W diffusion along the Σ5 (210)[001] symmetric tilt grain boundary in fcc Rh
functional: DFT-PBEsol
remark: the same calculation in r2SCAN missed its lab check
E(substitutional W) − E(most stable W state there): 0.00 eV
relative energy of the substitutional W–vacancy pair on Rh sites, referenced to the most stable W state there: 1.16 eV
E(W interstitial or interstitialcy) − E(most stable W state there): 1.24 eV